When a potassium interstitial defect in ceria (CeO2) is calculated with HSE06 hybrid DFT (remark: a lower state may be missing; this method missed its lab check on levels), the PL FWHM (300 K, hole capture, initial charge 0) is 0.58 eV.
We ran DD-RSH-CAM on a manganese-on-titanium substitution in rhombohedral BaO3Ti (remark: this method missed its lab check on levels) and found that its emission linewidth at 300 K for electron capture by the -1 charge state is 0.92 eV.
When a barium-on-aluminum substitution in monoclinic Al7BN8 (Cm, no. 8) (ordered alloy, Wyckoff position 4b, coordinated by 4 N at an average distance of 1.90 Å) is calculated with HSE06 hybrid DFT (remark: a lower state may be missing; not checked against measurements), the emission linewidth at 300 K for electron capture by the 0 charge state is 0.60 eV.
When a lead-on-indium substitution in cubic ordered In0.25Al0.75P (P-43m, no. 215) (ordered alloy) is calculated with HSE06 hybrid DFT (remark: a lower state may be missing; this method missed its lab check on levels), the PL FWHM (300 K, hole capture, initial charge 0) is 0.28 eV.
When interstitial O in MgZnSe2 (P-4m2) (an ordered alloy) is calculated with HSE06 hybrid DFT (remark: a lower state may be missing; this method missed its lab check on levels), the emission linewidth at 300 K for electron capture by the +1 charge state is 0.46 eV.
When a tungsten-on-beryllium substitution in wurtzite BeO (P63mc, no. 186) is calculated with HSE06 hybrid DFT, the emission linewidth at 300 K for electron capture by the +2 charge state is 0.82 eV.
When a chromium-on-gallium substitution in cubic ordered Ga0.875Al0.125As (F-43m, no. 216) (atomically ordered alloy, substitution at the 4a Wyckoff site, 4 neighbouring As atoms, average site–As distance 2.46 Å) is calculated with HSE06 hybrid DFT (remark: this method missed its lab check on levels), the emission linewidth at 300 K for electron capture by the 0 charge state is 0.20 eV.
When a cerium-on-strontium substitution in orthorhombic Bi2O9SrTa2 (Cmc21, no. 36) is calculated with DD-RSH-CAM (remark: not checked against measurements), the emission linewidth at 300 K for electron capture by the +2 charge state is 0.75 eV.
When a tin-on-antimony substitution in tetragonal ordered AlSb0.5As0.5 (P-4m2, no. 115) (ordered alloy) is calculated with DD-RSH-CAM (remark: this method missed its lab check on levels), the emission linewidth at 300 K for electron capture by the 0 charge state is 0.29 eV.
When a tin-on-sulfur substitution in zincblende SZn is calculated with DD-RSH-CAM, the PL FWHM (300 K, hole capture, initial charge 0) is 0.39 eV.
When a tungsten-on-magnesium substitution in cubic ordered Mg0.75Cd0.25Te (P-43m, no. 215) (ordered alloy) is calculated with DD-RSH-CAM, the PL FWHM (300 K, hole capture, initial charge 0) is 0.31 eV.
When Ce on Y's site in YAG (Y3Al5O12) (Ia-3d) is calculated with DD-RSH-CAM (remark: not checked against measurements), the PL FWHM (300 K, hole capture, initial charge 0) is 0.77 eV.
When a tungsten interstitial defect in orthorhombic CN4Si2 (Aea2, no. 41) is calculated with DD-RSH-CAM (remark: a lower state may be missing; this method missed its lab check on levels), the emission linewidth at 300 K for electron capture by the +1 charge state is 0.73 eV.
When a lead-on-zinc substitution in SeZn is calculated with DD-RSH-CAM, the emission linewidth at 300 K for electron capture by the +1 charge state is 0.33 eV.
We ran DD-RSH-CAM on Ba on Li's site in ferroelectric LiNbO3 (R3c) (remark: this method missed its lab check on levels) and found that its PL FWHM (300 K, hole capture, initial charge 0) is 0.74 eV.
We ran HSE06 hybrid DFT on a potassium interstitial defect in ordered Hf0.5Zr0.5O2 (P21, no. 4) (ordered alloy) (remark: a lower state may be missing; the carriers may be the host's own; this method missed its lab check on levels) and found that its PL FWHM (300 K, hole capture, initial charge 0) is 0.70 eV.
We ran DD-RSH-CAM on Nb on Al's site in YAl3N4 (Cm) (an ordered alloy, on the 2a site with 4 N neighbours at a mean 1.95 Å) and found that its PL FWHM (300 K, hole capture, initial charge +1) is 0.64 eV.
When a lithium-on-molybdenum substitution in 2H-MoTe2 is calculated with HSE06 hybrid DFT, the emission linewidth at 300 K for electron capture by the 0 charge state is 0.17 eV.
We ran DD-RSH-CAM on a manganese-on-aluminum substitution in tetragonal ordered In0.5Al0.5P (P-4m2, no. 115) (remark: this method missed its lab check on levels) and found that its emission linewidth at 300 K for electron capture by the 0 charge state is 0.21 eV.
When an iron-on-zinc substitution in cubic ordered ZnSe0.25S0.75 (P-43m, no. 215) (ordered alloy) is calculated with DD-RSH-CAM (remark: this method missed its lab check on levels), the emission linewidth at 300 K for electron capture by the +1 charge state is 0.35 eV.